Calculated properties

- Al3BN2P2 [P3m1, trigonal], neutral V_N (next to 1 B), 32-atom supercell, elemental reference states: DFT-r2SCAN ΔE_f 5.05 eV
- chromium dinitride [P-6m2, hexagonal], neutral N_i, nitrogen-rich, 36 atoms/cell: r2SCAN+rVV10 ΔE_f 7.53 eV
- ordered In0.875Ga0.125Sb [Pmm2, orthorhombic], neutral V_Sb (site 2 of 6), 32-atom supercell, elemental reference states: r2SCAN+D4 (remark: doubtful) ΔE_f 2.51 eV
- Nb4NiInC2 [P-6m2, hexagonal], neutral Nb_i, 32-atom supercell, elemental reference states: DFT-HSE06 (remark: doubtful: it includes the strain energy of another functional's geometry) ΔE_f 7.49 eV
- MgPt6Al [P4/mmm, tetragonal], neutral V_Pt (next to 4 Mg and 8 Pt), 32-atom supercell, elemental reference states: DFT-PBEsol ΔE_f 2.12 eV
- ordered AlAs0.8Sb0.2 [Imm2, orthorhombic], neutral Li_i, 30-atom supercell, elemental reference states: DFT (LDA) (remark: doubtful: it includes the strain energy of another functional's geometry) ΔE_f 0.08 eV
- Cd5Hg2ZnS8 [Cm, monoclinic], neutral Zn_Hg (site 2 of 2), 48-atom supercell, elemental reference states: DFT-r2SCAN ΔE_f -1.43 eV
- Ru2PtCuAl2 [Cmmm], neutral Al-on-Cu antisite, 24-atom cell, from the pure elements: DFT-r2SCAN ΔE_f -2.61 eV